Simulation summary

zinc-blende Ge₀.₅Si₀.₅ (space group F4̄3m), Hf_Ge defect, ordered model, neutral, Hf relaxed off the site by DFT-HSE06 (remark: from a small supercell, whose images affect the defect strongly) -> on-site force constant of Hf (softest direction) 5.0 eV/Å², on-site force constant of Hf (intermediate direction) 17.5 eV/Å², on-site force constant of Hf (stiffest direction) 17.5 eV/Å²
monoclinic Hf₀.₅Zr₀.₅O₂, space group P21/c, with La on 6.25% and P on 6.25% of cation sites, stress-free, one quasi-random Hf14Zr14La2P2O64 cell by DFT-r2SCAN (remark: not checked against measurements) -> mean optical permittivity 4.52
clean (110) facet of W, reaction Hf(OtBu)4 → Hf(OtBu)3* + OtBu* (Hf(OtBu)4 = tetrakis(tert-butoxo)hafnium), 1.48 nm² cell by r2SCAN+rVV10 (remark: not checked against measurements) -> reaction energy (from the separated reactants to the adsorbed products, with the surface annealed) -3.65 eV
the reaction CHNH* → CH* + NH* on Al/Rh-terminated RhAl(110) by rev-vdW-DF2 (remark: this method missed its lab check) -> activation barrier from the adsorbed reactant 1.41 eV
one H2O molecule on free-standing monolayer h-BN with a ten-atom hole (two fused rings) whose 8 rim atoms each carry one H, the relaxed defect's two sides differ, and one is called the upper, in its physisorption well on the upper side by r2SCAN+rVV10 (remark: the molecule can also react with the sheet) -> height of its centre of mass above the sheet's mid-plane 1.10 Å, lateral distance of its centre of mass from the defect's centre 0.14 Å, angle between the line from the molecule's O to the mean of its H and the normal that points away from the sheet 70 degrees, Bader charge of the molecule 0.00 e, shortest distance from the molecule's O to the sheet's H 2.18 Å, shortest distance from the molecule's H to the sheet's H 1.99 Å
SiMe2(NMe2)2 adsorbed on bare RuAl(110), coverage 1.00 per nm², intact by vdW-DF2 (remark: the same calculation in r2SCAN+rVV10 missed its lab check) -> adsorption energy (negative if bound) -0.70 eV
Mo/o-Hf₀.₅Zr₀.₅O₂/Mo stack in short circuit ((001)-oriented Pca2_1 film, (110)-oriented metal), 8 cation planes thick, ordered alloy, bcc Mo strained to fit the film, abrupt single-domain model, polarization counted from cubic fluorite, with 1/2 H added for each outermost cation at its top interface, polarized away from the top interface by RPBE on r2SCAN+rVV10 geometries (remark: not checked against measurements) -> out-of-plane electric field in the film (negative if it opposes the polarization) -0.8 MV/cm
the reaction BH2OC(CH3)(CHC(CH3)(O))* → acac* + BH2* on Ru(10-11), acac: acetylacetonate by RPBE//rev-vdW-DF2 (remark: not checked against measurements) -> reaction energy (each species adsorbed separately) -0.24 eV
gas-phase dissociation C6H5I → Ph + I, parent molecule: iodobenzene by PBE0-D3(BJ)//ωB97X-D3(BJ) (remark: not checked against measurements) -> bond dissociation energy at 0 K 2.85 eV
CaF2 (space group Fm-3m), In on Ca's site by DFT-HSE06 (remark: the host's gap may be too narrow; this method missed its lab check) -> transition level above valence band (+1/-1) 6.13 eV, transition level below conduction band (+1/-1) 3.31 eV
monoclinic HfO₂, space group P21/c, with Lu on 6.25% and Ta on 6.25% of cation sites, stress-free, one quasi-random Hf28Lu2Ta2O64 cell by DFT (LDA) (remark: not checked against measurements) -> energy relative to the polar Pca21 phase -45.8 meV per formula unit
gaseous TeHEt, name: ethylhydridotellurium by CCSD(T)//ωB97X-D3(BJ) (remark: not checked against measurements) -> vertical ionization energy 8.27 eV, adiabatic ionization energy 8.24 eV, adiabatic electron affinity (the anion is in loosely held pieces) 0.01 eV, anion vertical detachment energy (the anion is in loosely held pieces) 2.12 eV
polar orthorhombic (Pca21) HfO2 with Ti on 6.25% of the cation sites, (111) film at +1% biaxial strain, one quasi-random Hf30Ti2O64 cell, uniform polarization reversal with oxygen crossing the cation planes, through Pbcm by DFT (LDA) (remark: not checked against measurements) -> switching barrier 162.6 meV per formula unit, energy of the reversed state relative to the start, with the dopants left in place 1.6 meV per formula unit, spontaneous polarization (half the charge switched along c) 69.0 μC/cm²
pre-reaction complex of the gas-phase silylation CoCl₂ + SiH₄ → Co(SiH₃)Cl + HCl, quartet by ωB97X-D3(BJ) -> entropy at 298 K and 1 bar relative to the separated reactants -111.8 J/(mol K), Co-H distance (shorter additional bond between the two reactants) 2.01 Å, Co-H Mayer bond order (shorter additional bond between the two reactants) 0.18, Co-H distance (longer additional bond between the two reactants) 2.02 Å, Co-H Mayer bond order (longer additional bond between the two reactants) 0.18, total Hirshfeld charge on the first reactant's atoms -0.22 e
NiAl (space group Pm-3m), antisite disorder, long-range order parameter 0.91, where 1 is ordered and 0 random, atoms at rest, averaged over directions by r2SCAN + Kubo-Greenwood on PBEsol geometries (remark: not checked against measurements) -> residual resistivity 16.3 μΩ cm
amorphous Al2O3 between W(110) electrodes with 6.2 more O per nm², O atom (bonded to 4 Al at 1.77 to 2.22 Å; 5.4 Å into the amorphous Al2O3 from the electrode's outer plane) in a stack by DFT-r2SCAN (remark: one small model of the interface; the stack has a lower, rebuilt form) -> Bader charge of O (ground state) -1.72 e, gain of electrons on the atom with a core hole (in the bands within about 1 eV of the Fermi level) 0.00
amorphous In-Ga-Zn-O (In:Ga:Zn = 1:1:2), O atom (bonded to 1 In, 1 Ga and 2 Zn; 3.73 Å from the defect) at interstitial H (charge +1; as a hydroxyl; nearest metals Zn at 2.3 Å, In at 2.5 Å, Zn at 2.6 Å, In at 2.7 Å and Zn at 3.2 Å) by DFT-r2SCAN (remark: not checked against measurements; a learned potential made the glass; without the cell's charged background, about 0.2 eV higher per unit of positive charge; with the core hole its sign may differ) -> initial-state O 1s binding-energy shift (relative to its element's mean in the defect-free film) 0.68 eV, initial-state O 1s binding-energy shift (relative to the same atom without the defect) 0.01 eV
heavily doped GaAs (F-43m) with 1.56% substitution of As by Ge ([Ge] = 3.4×10²⁰ cm⁻³), periodic array of neutral dopants, at the undoped r2SCAN lattice by DFT-r2SCAN -> mean linear lattice strain if the cell were freed 0.010 %, linear lattice strain per dopant density 0.30 Å³
HCl-adsorbed Si(100) (θ = 5.1 HCl/nm², clean starting surface: p(2×2), buckled dimers), reaction HCl(g) → HCl(surface, split or whole), 1.18 nm² cell by RPBE//r2SCAN+rVV10 (remark: r2SCAN+rVV10 missed its lab check on metals; a rebuilt layer, which a real surface needn't reach) -> mean reaction energy (from zero up to this coverage) -1.68 eV, mean reaction energy (from 3.4 per nm² up to this coverage) -0.26 eV
single Kr atom interacting with a perfect free-standing graphene monolayer by HSE06-D3(BJ) on r2SCAN+rVV10 geometries (remark: r2SCAN+rVV10 missed its lab check on the few such cases measured; bonds of the sheet break open; partly strain, at r2SCAN+rVV10's lattice constant) -> energy relative to the free gas (at the transition state for passing through) 20.18 eV, barrier to pass through the sheet from its physisorption well 20.32 eV
zinc-blende AlP (space group F4̄3m), Si_P defect, charge -1 by DFT-PBEsol -> distance from Si to Al (the 4 nearest Al) 2.38 Å, stretching force constant between Si and Al (the 4 nearest Al) 8.0 eV/Å²
La–Tl pair (neutral atoms, isolated), lowest electronic state found, head-on collision, by centre-of-mass energy by scalar-relativistic LDA (remark: not checked against measurements) -> distance of closest approach (at 300 eV) 1.043 Å, distance of closest approach (at 1000 eV) 0.785 Å, distance of closest approach (at 3000 eV) 0.579 Å
gas-phase reaction Ta(CH3)3Cl2 → Ta(CH3)2Cl2 + CH3 by r2SCAN-D4//PBE0-D3(BJ) (remark: not checked against measurements) -> reaction enthalpy at 298 K 236.8 kJ/mol
In at the coincidence interface between Cu(111) and bcc Ta(110), one solute atom per 0.78 nm², matched at 14:10 surface cells, rotated by 10.2°, Ta strained by 3.1% and -2.7% by DFT-PBEsol (remark: the same calculation in r2SCAN missed its lab check; an idealized interface, with no sites tried inside the Ta; the conductor would break within itself first) -> Rice-Wang change in the work of separation per solute atom (negative if embrittling) (solute on the Ta fracture surface) -0.40 eV